DFT results

bare Mo(110), surface Mo atom (bonded to 10 Mo, and to O of the adsorbate; 0.1 Å above the adsorbate-free surface's top heavy atom; one of 2 alike) beside intact adsorbed CO2, coverage 0.89 per nm² by r²SCAN+rVV10 (remark: at best metastable, as a reacted form is lower) → shortest bond length Mo-Mo 2.61 Å, longest bond length Mo-Mo 3.21 Å, bond length Mo-O (to the adsorbate) 2.15 Å